{"compound": "SrZn2F6", "space_group": "P-31m, #162", "system": "[1-100] axis strained uniaxially by -1%", "method": "r2SCAN", "V/N [A^3/atom]": 14.1}
{"compound": "Mg2Cd3SeS4", "space_group": "Cm, #8", "method": "PBEsol", "V/N [A^3/atom]": 24.5}
{"compound": "Sr2SnTe3", "space_group": "C2/m, #12", "method": "r2SCAN", "V/N [A^3/atom]": 36.2}
{"compound": "RuCuAl", "space_group": "P4/nmm", "method": "PBEsol", "V/N [A^3/atom]": 12.7}
{"compound": "MgGeAs2", "space_group": "I-42d, #122", "method": "r2SCAN", "V/N [A^3/atom]": 24.6}
{"compound": "CdInPS", "space_group": "R3m, #160", "method": "PET-OMAD-S (machine-learned potential)", "V/N [A^3/atom]": 25.1}
{"compound": "SrCaAg2Au2Si4", "space_group": "C222, #21", "method": "PBEsol", "V/N [A^3/atom]": 18.9}
{"compound": "MgRhCu2", "space_group": "P4/mmm, #123", "method": "PBEsol", "V/N [A^3/atom]": 13.1}